At the PBEsol on HSE06 geometries level, a Si dangling bond (backed by three O) with added Cl (charge 0; 4.6 Å into the amorphous SiO2 from the interface; nearest its centre are Cl at 1.0 Å, Si at 1.0 Å and O at 2.1 Å) in a stack of SiO2 film on the Si(110) substrate (remark: atoms' shifts narrowly missed their lab check; one small model of the interface) shows an initial-state shift in the 2p binding energy of one silicon atom caused by the defect centered 1.0 Å away of 0.65 eV, an initial-state shift in the 1s binding energy of one oxygen atom caused by the defect centered 2.1 Å away of 0.02 eV, an initial-state O 1s core-level shift (CLS) in binding energy due to the defect for a single atom at 2.2 Å from its centre (lower in value of 2 inequivalent sites there) of 0.08 eV, an initial-state contribution to the defect-induced O 1s binding-energy shift ΔE_B of an individual atom 2.2 Å from the defect center (algebraically higher of 2 distinct shifts at that distance) of 0.19 eV, an initial-state shift in the 1s binding energy of one oxygen atom caused by the defect centered 3.1 Å away of -0.05 eV and an initial-state shift in the 2p binding energy of one silicon atom caused by the defect centered 3.1 Å away of 0.06 eV.